Computed values

At the r2SCAN molecular dynamics level, the recoil ejection of Mo from the surface of clean Mo(110) surface after addition of 4.8 N/nm² (surface-normal outward recoil, E_r = 10.45 eV, Mo with 10 Mo-Mo / 2 Mo-N bonds to the surface, 0.94 Å below the topmost atom, lateral cell 0.84 nm², 0 K, one trajectory) shows an instantaneous restoring force experienced by Mo at time 109.38 fs of 2.31 eV/Å, an instantaneous restoring force experienced by Mo at time 140.26 fs of 1.08 eV/Å, an instantaneous restoring force experienced by Mo at time 182.36 fs of 0.59 eV/Å and an instantaneous restoring force experienced by Mo at time 241.31 fs of 0.14 eV/Å.
At the r2SCAN molecular dynamics level, the recoil ejection of Mo from the surface of monolayer of MoS2, then modified (S replaced by F: 1.4 per nm²) (kick along the outward normal to the Mo atom, which has 5 Mo-S and 1 Mo-F bonds to the surface and lies 1.58 Å below the highest atom, 1.40 nm² cell at 0 K, one trajectory after a recoil of 17.59 eV) shows an instantaneous restoring force experienced by Mo at time 95.71 fs of 2.96 eV/Å, an instantaneous restoring force experienced by Mo at time 115.32 fs of 2.14 eV/Å, an instantaneous restoring force experienced by Mo at time 144.74 fs of 1.71 eV/Å, an instantaneous restoring force experienced by Mo at time 180.7 fs of 0.62 eV/Å and an instantaneous restoring force experienced by Mo at time 226.47 fs of 0.43 eV/Å.